First-principles data

Si: the Si(001) surface with 6 O added, structure 4507ad | PBEsol | ΔE vs. initial structure: -5.01 eV